Crystal; Space group; System; Method; Remark; Result
Cl loss from WOCl4* to give WOCl3* and Cl* on the Si-terminated (112) facet of tetragonal-phase WSi2 already carrying 5.6 I adatoms per nm²; -; A = 1.24 nm²; rev-vdW-DF2; "this method missed its lab check on clean surfaces' barriers; the layer has a lower arrangement that the search missed; the barrier may be too high, as the path starts above the reactants' lowest state; the saddle has no imaginary mode on a rigid slab; the surface itself rearranges; the layer rearranges into a higher form than its reference, and a lower one may exist; may include a further rebuilding of the surface; any barrier to entering the layer is left out"; energy of the transition state relative to the gas-phase reactant 0.10 eV
β-Si3N4 (0001) with surface densities of 6.0 nm⁻² for NH2 and 6.0 nm⁻² for NH; -; "O atom (in a molecule with no bond to the surface; bonded to C and Hf) of intact adsorbed Hf(MeCp)2Me(OMe), adsorbed at an areal density of 0.67/nm²"; r²SCAN ΔSCF on r²SCAN+rVV10 geometries; not checked against measurements; "core-level O 1s binding-energy shift (relative to O bonded to C and Hf in gaseous Hf(MeCp)2Me(OMe)) -1.07 eV; initial-state part of the O 1s shift (relative to O bonded to C and Hf in gaseous Hf(MeCp)2Me(OMe)) -0.26 eV; final-state (screening) part of the O 1s shift (relative to O bonded to C and Hf in gaseous Hf(MeCp)2Me(OMe)) -0.81 eV"
vitreous Al2SiO5; -; reaction Al-O + HCl → Al-Cl + H-O of one molecule with one Al-O bond, attack on the Al of an AlO5 unit at one 1.92 Å bond chosen for a low saddle point, leaving O shared by 3 Al at 124° and 127° to that bond; transition-state theory on r²SCAN+rVV10; "not checked against measurements; a learned potential made the glass; the search is unsure in glasses with a metal; no tunnelling or back reaction"; "log10 of the rate constant in s⁻¹ (once the molecule is beside the bond, 400 °C) 10.2; log10 of the rate per bond in s⁻¹ (in equilibrium with the gas at 1 bar, 400 °C) 7.5; log10 of the rate constant in s⁻¹ (once the molecule is beside the bond, 900 °C) 11.3; log10 of the rate per bond in s⁻¹ (in equilibrium with the gas at 1 bar, 900 °C) 6.8"
aqueous cleavage of the Si-Ge bond of Si(OH)-Ge at a corner of a ten-atom cage cut from silicon and capped with H, as on a (111) face, with Si elsewhere (a cluster model of SiGe) by HF2⁻; -; microsolvated by 3 extra waters, 1 mol/L etchant, associative route, not the most favorable path found; ωB97M-V/C-PCM//B3LYP-D4; "this method missed its lab check; ωB97M-V's barriers for Ge and SiGe are far above those from measured etch rates"; Gibbs energy barrier at 25 °C (largest rise from the reactants or any minimum reached first) 65.7 kJ/mol
excess Ag atom in non-crystalline Zn2SiO4; -; lowest-energy site per supercell, averaged over supercells; r2SCAN; "not checked against measurements; a learned potential made the glass; inside a band"; transition level above valence band (+2/+1) -0.20 eV
vitreous HfAl2O5; -; one triplet O2 molecule, at one cell's bottleneck, in a ring of 4 Al, 1 Hf and 5 O atoms, centred 1.74 Å from the nearest atom of the undisturbed glass, closest contact O to O 2.27 Å; r²SCAN on r²SCAN+rVV10 geometries; "not checked against measurements; a learned potential made the glass; the search can miss sites where the gas takes an electron or reacts; for the intact gas, which may also react with the glass"; "barrier to permeation (highest point of the easiest path through the glass, relative to the free gas) 3.45 eV; barrier to diffusion (highest point of the easiest path through the glass, relative to the lowest site) 1.74 eV"
RuF5* → RuF4* + F* on a RuSi(110) slab (CsCl type, Ru/Si-terminated) with a preadsorbed Si coverage of 14.4 nm⁻²; -; A = 0.97 nm²; r²SCAN+rVV10//rev-vdW-DF2; "the same calculation in rev-vdW-DF2 missed its lab check on clean surfaces' barriers; an adsorbed state may be short-lived; it may split as it lands; no saddle was found on the path; further bonds break past the saddle"; energy of the proposed path's top above the adsorbed reactant 0.00 eV
Ru(dmbd)(CO)3* → Ru(CH3C(CH)C(CH2)CH3)(CO)3* + H* on Ru(0001) + 7.5 NH/nm²; -; 1.59 nm² cell, dmbd: 2,3-dimethylbutadiene; harmonic transition-state theory on r²SCAN+rVV10//rev-vdW-DF2; "the same calculation in rev-vdW-DF2 missed its lab check on clean surfaces' barriers; the layer has a lower arrangement that the search missed; may be too fast, as any rise to the separated fragments isn't counted"; log10 of the reaction probability per collision from the gas (300 °C, if the layer doesn't block it) 0.0
monoclinic Ga2O3; -; Ge substituting for Ga adjacent to Fe substituting for Ga, charge-state-specific ground-state geometry; DD-r²SCAN; "the pair may not be bound; not checked against measurements"; "transition level above valence band (+2/+1) 0.68 eV; pressure coefficient of the transition level's height above the valence band (+2/+1) 15 meV/GPa; pressure coefficient of the transition level's depth below the conduction band (+2/+1) 30 meV/GPa"
S_Si in ZrSi2(021) (Si termination, depth 0.4 Å); -; c < a < b setting; RPBE on rescaled rev-vdW-DF2 geometries; the same calculation in rev-vdW-DF2 missed its lab check on pure metals; "substitution energy (S taken from gaseous H2S minus H2, Si returned to solid Si) -1.14 eV; segregation energy (from the like site 5.3 Å deep, negative if this site is favored) -1.66 eV"
Ru-Al compound Ru2Al3; I4/mmm; vacancy-mediated Ge diffusion, on the Al sublattice, in a pair with one Al vacancy; optB86b-vdW on r²SCAN geometries; not checked against measurements; solute-vacancy binding energy (positive if they attract) 0.15 eV
rock salt TaC; -; He in an interstitial position, at the lowest point of the migration energy curve; r2SCAN; not checked against measurements; relaxation volume 5.7 Å³
a shorted capacitor of polar (Pca21) HfO2 (111) between Ru(0001) electrodes; -; 6 cation planes thick, hcp Ru strained to fit the film, abrupt single-domain model, polarization counted from cubic fluorite, with 1/2 F added for each outermost cation at its top interface, polarized away from the top interface; RPBE on r²SCAN+rVV10 geometries; not checked against measurements; shift of the top interface's electron barrier from the stoichiometric interface's 0.46 eV
amorphous Ga-Zn oxide (Ga:Zn = 1:5); -; "H atom (neighbours Zn at 1.57 Å (which has 3 O), Zn at 1.67 Å (3 O); nearest O at 2.54 and 2.67 Å) at interstitial H (charge -1; as H on metal; nearest metals Zn at 1.6 Å, Zn at 1.7 Å, Zn at 2.8 Å, Zn at 3.1 Å and Zn at 3.2 Å)"; r2SCAN; "such values missed their lab check, which had only other elements; a learned potential made the glass; usually not the lowest form at this charge; includes a lasting rearrangement of the glass"; "quadrupole coupling C_Q of ²H 0.087 MHz; field-gradient asymmetry η 0.28"
amorphous indium gallium oxide with an atomic In:Ga ratio of 1:5; -; "H atom (of a hydroxyl; nearest O at 0.964 and 2.30 Å; its O has Ga at 1.97 Å (which has 5 O), Ga at 2.09 Å (5 O), Ga at 2.25 Å (5 O)) at interstitial H (charge -1; as a hydroxyl; nearest metals Ga at 2.6 Å, Ga at 2.6 Å, Ga at 2.8 Å, Ga at 2.8 Å and In at 3.0 Å)"; LAK on r²SCAN geometries; "such values missed their lab check, which had only other elements; a learned potential made the glass; the structure isn't a minimum in HSE06; metals trap two of the electrons, and in HSE06 such forms are almost never as stable as charge +1; includes a lasting rearrangement of the glass"; "quadrupole coupling C_Q of ²H 0.299 MHz; field-gradient asymmetry η 0.03"
monoclinic HfO2; P21/c; S on O's site next to Sn on Hf's site, charge -1, spin 1/2, on the O site with 3 Hf at a mean 2.08 Å, about C1 symmetry, nucleus: S with 1 Sn at 2.38 Å, 3 Hf at 2.39 to 3.06 Å and 1 O at 2.69 Å, part of the defect, 2.38 Å from the atom with the most spin; r²SCAN on HSE06 geometries; this charge is never the stable one; "quadrupole coupling eQVzz/h of ³³S -8.44 MHz; net spin on the atom (in its Voronoi cell) 0.149 electrons"
InGaZnO4; P2/m; W on In's site, Ga and Zn ordered in rows, charge +2, spin 1/2, on the In site with 6 O at a mean 2.19 Å, about Ci symmetry, nucleus: W with 6 O at 1.92 to 2.04 Å, part of the defect and with the most spin; DD-PBE0 on HSE06 geometries; "transition-metal guests' couplings missed their lab check; sensitive to the k-mesh; much of the isotropic part may be the PAW potential's error; the PAW potential made test molecules' isotropic parts too large; the orbital term is left out, and may be large; the isotropic part lacks core polarization"; isotropic ¹⁸³W hyperfine coupling a -123 MHz
oxidation of Si(SiH3)2F-H at its Si-H bond by H2O2 with added HCl in aqueous solution (cluster model of Si); -; 3 additional explicit water molecules, 1 M preassociated etchant, stepwise oxidation; r²SCAN-D4/SMD//B3LYP-D4; "this method missed its lab check; in ωB97M-V/SMD it lies below a neighboring minimum, so is no barrier from that side"; Gibbs energy of the first transition state relative to the separated reactants (Si-O forms and H transfer, 25 °C) 54.5 kJ/mol
non-crystalline In–Ga–Zn oxide with [In]:[Ga]:[Zn] = 3:1:1; -; "O atom (bonded to 3 In; to 2 In and 1 Zn without the defect; 2.13 Å from the defect) at interstitial H (charge -1; as H on metal; nearest metals Zn at 1.6 Å, In at 1.9 Å, In at 3.0 Å, In at 3.4 Å and In at 3.5 Å)"; LAK on r²SCAN geometries; "such values missed their lab check; a learned potential made the glass; usually not the lowest form at this charge"; quadrupole coupling C_Q of ¹⁷O 4.03 MHz
4H-SiC; -; Rh in an interstitial position, 4H, q = +2, S = 1/2, approx. Cs point group; HSE06; -; "net spin on all the C atoms 0.28 electrons; net spin on all the Rh atoms 0.53 electrons; net spin on all the Si atoms 0.18 electrons"
dissociation of adsorbed HCHO into adsorbed HCO and H on Rh(111) at an EtCp precoverage of 1.9 nm⁻²; -; A = 1.57 nm²; r²SCAN+rVV10//rev-vdW-DF2; "the same calculation in rev-vdW-DF2 missed its lab check on clean surfaces' barriers; the slab's lower magnetic state isn't used; the clean surface's cell may differ in width"; energy of the transition state less that on the clean surface, both relative to the gas 0.08 eV
m-ZrO2; -; Y substituting for Zr, net magnetization 2 μB (q = +1), 1 μB (q = 0), metastable geometry for q = 0; HSE06 + one-dimensional multiphonon theory; "the same atoms are lower as another defect; the host also self-traps holes; from an extrapolated curve; such values missed their lab check badly, and real capture can be far faster"; "direct multiphonon capture cross-section at 300 K (hole capture at charge 0) 1.3e-15 cm²; direct multiphonon capture cross-section at 150 K (hole capture at charge 0) 4.5e-16 cm²; direct multiphonon capture cross-section at 450 K (hole capture at charge 0) 2.2e-15 cm²; direct multiphonon capture coefficient at 300 K (hole capture at charge 0) 8e-09 cm³/s; activation energy of the capture cross-section near 300 K (hole capture at charge 0) 0.04 eV"
theta-Al2O3; C2/m; Al vacancy adjacent to N substituting for O, defect charge +1, electron spin 1/2, Al site with 4 Al–O bonds averaging 1.77 Å and O site with 3 O–Al bonds averaging 1.83 Å, symmetry approx. C1; DD-PBE0 on HSE06 geometries; -; "net spin on all the Al atoms 0.03 electrons; net spin on all the N atoms 0.74 electrons; net spin on all the O atoms 0.23 electrons"
BN; F-43m; C on B's site next to C on B's site, charge -1, spin 1/2, about C1 symmetry; DD-PBE0 on HSE06 geometries; this charge is never the stable one; "net spin on all the B atoms 0.11 electrons; net spin on all the C atoms 0.51 electrons; net spin on all the N atoms 0.38 electrons"
N2 adsorbed on θ-TaN(0001), with a full layer of NH in the places of the next N; -; coverage 1.12 per nm², intact; r²SCAN+rVV10; an idealized termination; "shortest nonbonded distance from adsorbate N to surface H 2.53 Å; largest change in N-N bond length on adsorption 0.002 Å"
non-crystalline In–Ga–Zn oxide with [In]:[Ga]:[Zn] = 1:2:1; -; O atom (bonded to 1 In and 2 Ga at 1.84 to 2.15 Å), sample 6, generated by quenching, no defect introduced; r²SCAN with semicore states; "such values missed their lab check; a learned potential made the glass"; quadrupole coupling C_Q of ¹⁷O 4.19 MHz
amorphous InGaZnO4 capped with amorphous Al2O3; -; "Al atom (bonded to 3 O at 1.70 to 1.78 Å and 1 F at 1.76 Å; bonded to the added F; 2.0 Å into the amorphous Al2O3 from the interface) at an O vacancy with added H and F (charge +2; 0.1 Å into the amorphous Al2O3 from the interface) in a stack"; PBEsol ΔSCF on HSE06 geometries; "atoms' shifts narrowly missed their lab check; one small model of the interface; includes a wider rearrangement of the stack; the frozen core made Al's shifts 12% off in test molecules"; "core-level Al 2p binding-energy shift (relative to the same atom without the defect) 0.72 eV; initial-state part of the Al 2p shift (relative to the same atom without the defect) 0.62 eV; final-state (screening) part of the Al 2p shift (relative to the same atom without the defect) 0.10 eV"
the fourth transition state in the aqueous cleavage of the Ta-N bond of TaO(OH)2-NHTaO(OH)2 (a cluster model of the oxidised surface of a nitride of Ta) by HO2⁻ (keeping its O-O bond); -; "3 further explicit waters, etchant at 1 mol/L, a path on which the metal first binds the new group; at this point: Ta-N breaks"; ωB97M-V/SMD//B3LYP-D4; -; "Ta-N Wiberg bond order (bond to the leaving group) 0.07; intrinsic atomic orbital charge on the central Ta 1.96 e; intrinsic atomic orbital charge on the leaving N -0.95 e"
substitutional H at a site 2.2 Å below the Nb(110) surface; -; H sitting off-center within the vacancy, E_f of the vacancy included; rev-vdW-DF2; metastable, as a structure with a displaced host atom lies over 1 eV lower; "height of H above the clean surface's top atoms -3.34 Å; displacement of H from the lattice site 1.42 Å; distance from H to the nearest Nb 1.95 Å; Bader charge of H -0.53 e; largest displacement of a host atom 0.31 Å"
dicobalt hexacarbonyl tert-butylacetylene adsorbed on bare Ta(110); -; coverage 0.81 per nm², intact; rev-vdW-DF2; "partly dissociated, with a bond stretched by over 18%; at best metastable, as a reacted form is lower in r2SCAN+rVV10"; shortest bond from adsorbate C to surface Ta 2.12 Å
AlCl3/Al-terminated Al3Ti(110) with an F precoverage of 15.0 nm⁻²; -; A = 1.4 nm²; rev-vdW-DF2; "this method missed its lab check on clean surfaces; the surface itself rearranges; the layer rearranges into a lower form than its reference; an adsorbed state may be short-lived; may include a further rebuilding of the surface; it binds differently on the clean surface"; change in adsorption energy from the clean surface (positive if weaker) 1.00 eV
Sn_6 cluster on monolayer MoSe2; -; prior to any reaction with the substrate; PBEsol; the same calculation in r2SCAN+rVV10 missed its lab check; energy of the heaped or upright form less the flat-lying form -1.50 eV